Calculated properties

| compound | space group | method | energy of mixing from KNaO and KAgO in the P4/nmm structure [meV/atom] |
|---|---|---|---|
| potassium sodium silver oxide K₄Na₃AgO₄ | I4̄2m | WC | -1.783 |